PBEsol gives the band of the O-H stretch of weakly hydrogen-bonded OH bonded to Si (the lower in wavenumber of 2 such; one mode per cell) at the reacting site before the step O-HfI3* + NH3 → O-HfI2(NH2)* + HI (earlier: HfI4 binds at O-H and loses I as HI) on α-cristobalite SiO2(101) with a single-silanol density of 4.9 nm⁻² (lateral cell size 1.6 nm²) (remark: not checked against measurements) an infrared intensity (per cell, field normal to the surface) of 150 km/mol.